amorphous SiO2 with 4.1 OH per nm², HfI4 adsorbed on a full inhibitor layer of bis(dimethylamino)dimethylsilane (bound by SiMe2(NMe2)2 + H* → SiC4H12N* + C2H7N; 2.1 per nm²), 1.45 nm² cell
functional: r²SCAN+rVV10
remark: one patch of a glass that a learned potential made; the slab has a lower form
closest approach of the molecule's Hf to any inhibitor N atom: 2.56 Å
d_min(Hf_molecule–O_surface): 2.31 Å
z(Hf, precursor) − z(top heavy atom, undisturbed layer): -0.3 Å
net Bader charge of the adsorbed molecule: 0.04 e

hydroxylated monoclinic ZrO2(-111), with 4.5 bridging OH per nm², HfCl4 adsorbed on a full inhibitor layer of aniline (bound by aniline + OH* → C6H6N* + H2O; 2.3 per nm²), 1.33 nm² cell
functional: r²SCAN+rVV10
closest approach of the molecule's Hf to any inhibitor N atom: 2.35 Å
d_min(Cl_molecule–Zr_surface): 2.62 Å
d_min(Hf_molecule–O_surface): 2.22 Å
z(Hf, precursor) − z(top heavy atom, undisturbed layer): -1.6 Å
net Bader charge of the adsorbed molecule: -0.13 e